At the HSE level, P on Te's site in ZnTe (space group F-43m) (charge -1) shows a P self-force constant (same in all directions) of 11.1 eV/Å².